The initial uptake of tetrakis(dimethylamido)hafnium after the inhibitor acetic acid (100 Pa; a full layer wherever it stays) on bare W(110) surface relative to amorphous Al2O3 with 7.2 OH nm⁻² (precursor at 10 Pa) was studied in transition-state theory on r2SCAN+rVV10 (no better than guessing on published processes) (remark: this method missed its lab check on sticking probabilities; first steps on ideal surfaces, not a film's selectivity; one patch of a glass that a learned potential made; the slab has a lower form; this approach missed its lab check on selectivity; uptake on Al2O3 is rough; uptake on W(110) is rough), where its log10[uptake rate on W(110) / uptake rate on Al2O3] at 150 °C equals -10.4, its log10[uptake rate on W(110) / uptake rate on Al2O3] at 250 °C equals -8.7 and its log10[uptake rate on W(110) / uptake rate on Al2O3] at 350 °C equals -7.5.